Q: What does binary-encounter-Bethe (BEB) theory on Hartree-Fock orbitals with an ωB97M-V threshold give for gaseous PbBr2 (name: lead dibromide) (remark: not checked against measurements; too low, as an outer core shell is left out)?
A: The total electron-impact ionization cross section at 70 eV is 12.3 Å², the total electron-impact ionization cross section at 100 eV is 11.3 Å², the total electron-impact ionization cross section at 200 eV is 8.21 Å², the total electron-impact ionization cross section at 500 eV is 4.50 Å² and the total electron-impact ionization cross section at 1000 eV is 2.65 Å².

Q: What does binary-encounter-Bethe (BEB) theory on Hartree-Fock orbitals with an ωB97M-V threshold give for gaseous Ga(acac)3 (name: tris(acetylacetonato)gallium) (remark: not checked against measurements)?
A: The total electron-impact ionization cross section at 70 eV is 44.1 Å², the total electron-impact ionization cross section at 100 eV is 44.0 Å², the total electron-impact ionization cross section at 200 eV is 36.4 Å², the total electron-impact ionization cross section at 500 eV is 22.1 Å² and the total electron-impact ionization cross section at 1000 eV is 13.6 Å².

Q: What does binary-encounter-Bethe (BEB) theory on Hartree-Fock orbitals with an ωB97M-V threshold give for gaseous Mo(NtBu)2(NH2)2 (name: diamidobis(tert-butylimido)molybdenum) (remark: not checked against measurements; Hartree-Fock's electronic state may differ from DFT's)?
A: The total electron-impact ionization cross section at 70 eV is 34.1 Å², the total electron-impact ionization cross section at 100 eV is 33.5 Å², the total electron-impact ionization cross section at 200 eV is 26.9 Å², the total electron-impact ionization cross section at 500 eV is 15.9 Å² and the total electron-impact ionization cross section at 1000 eV is 9.68 Å².

Q: What does binary-encounter-Bethe (BEB) theory on Hartree-Fock orbitals with an ωB97M-V threshold give for gaseous Mo(O2CH)2 (name: bis(formato)molybdenum) (remark: not checked against measurements; Hartree-Fock's electronic state may differ from DFT's)?
A: The total electron-impact ionization cross section at 70 eV is 12.7 Å², the total electron-impact ionization cross section at 100 eV is 13.0 Å², the total electron-impact ionization cross section at 200 eV is 11.2 Å², the total electron-impact ionization cross section at 500 eV is 7.04 Å² and the total electron-impact ionization cross section at 1000 eV is 4.38 Å².